Calculated properties

1. InSb (F-43m) with Te on 6.25% of the Sb sites (9.0×10²⁰ cm⁻³), periodic array of neutral dopants, at the undoped r2SCAN+rVV10 lattice: r²SCAN (remark: the same calculation in HSE06 missed its lab check) relative change in optical effective mass due to spin-orbit coupling for the undoped host with rigid bands at the same electron density 1 %
2. P-4m2 GaAlAs₂ with 6.8×10²⁰ Mg atoms/cm³ occupying 6.25% of the Al positions, ordered alloy, periodic array of neutral dopants, at the undoped r2SCAN lattice: r²SCAN (remark: the same calculation in HSE06 missed its lab check) relative spin-orbit correction to the hole conductivity mass (host bands held rigid, equal hole density) 23 %
3. GaAlAs₂ (P-4m2) containing 1.4×10²¹ Zn atoms/cm³ in place of 12.5% of the Al atoms, ordered alloy, periodic array of neutral dopants, at the undoped r2SCAN lattice: r²SCAN (remark: the same calculation in HSE06 missed its lab check) relative spin-orbit correction to the hole conductivity mass (host bands held rigid, equal hole density) 19 %
4. MgZnO2 (Pmc21) with Cl on 1.56% of the O sites (6.6×10²⁰ cm⁻³), ordered alloy, periodic array of neutral dopants, site beside 2 Mg and 2 Zn, at the undoped r2SCAN lattice, site symmetry m: r²SCAN (remark: the same calculation in HSE06 missed its lab check; another form is close in energy, and other methods may prefer it) relative change in optical effective mass due to spin-orbit coupling for the undoped host with rigid bands at the same electron density 0.0 %
5. MgZnO2 (Pmc21) with Ce on 6.25% of the Zn sites (1.3×10²¹ cm⁻³), ordered alloy, periodic array of neutral dopants, at the undoped r2SCAN lattice: r²SCAN (remark: the same calculation in HSE06 missed its lab check; dopant states pin the Fermi level, so the carrier count is an estimate) relative change in optical effective mass due to spin-orbit coupling for the undoped host with rigid bands at the same electron density 0.0 %
6. MgZnO2 (Pmc21) with Hf on 3.12% of the Mg sites (6.6×10²⁰ cm⁻³), ordered alloy, periodic array of neutral dopants, at the undoped r2SCAN lattice: r²SCAN (remark: the same calculation in HSE06 missed its lab check) relative change in optical effective mass due to spin-orbit coupling for the undoped host with rigid bands at the same electron density 0.0 %
7. P-4m2 Si₃Ge with 3.8×10²⁰ In atoms/cm³ occupying 3.12% of the Ge positions, ordered alloy, periodic array of neutral dopants, at the undoped r2SCAN lattice: r²SCAN (remark: the same calculation in HSE06 missed its lab check) relative spin-orbit correction to the hole conductivity mass (host bands held rigid, equal hole density) 8 %
8. MgZnO₂ (Pmc21) with 12.5% of the Zn sites occupied by In (2.6×10²¹ cm⁻³), ordered alloy, periodic array of neutral dopants, at the undoped r2SCAN lattice: r²SCAN (remark: the same calculation in HSE06 missed its lab check) relative change in optical effective mass due to spin-orbit coupling for the undoped host with rigid bands at the same electron density 0.0 %
9. MgZnO₂ (Pmc21) with 6.25% of the Mg sites occupied by Ta (1.3×10²¹ cm⁻³), ordered alloy, periodic array of neutral dopants, at the undoped r2SCAN lattice, site symmetry 1: r²SCAN (remark: the same calculation in HSE06 missed its lab check; another form is close in energy, and other methods may prefer it) relative change in optical effective mass due to spin-orbit coupling for the undoped host with rigid bands at the same electron density 0.0 %
10. zirconium-doped 2H-MoS₂ (P63/mmc) at a doping concentration of 2.3×10²¹ cm⁻³ (12.5% of Mo sites), bulk layered crystal, periodic array of neutral dopants, at the undoped r2SCAN+rVV10 lattice: r2SCAN on r2SCAN+rVV10 geometries (remark: the same calculation in HSE06 missed its lab check) relative spin-orbit correction to the hole conductivity mass (host bands held rigid, equal hole density) 3 %
11. F-43m phase of GaP with Mg-for-Ga substitution at 6.25% of the Ga positions (doping level 1.5×10²¹ cm⁻³), periodic array of neutral dopants, at the undoped r2SCAN lattice: r²SCAN (remark: the same calculation in HSE06 missed its lab check) relative spin-orbit correction to the hole conductivity mass (host bands held rigid, equal hole density) 3 %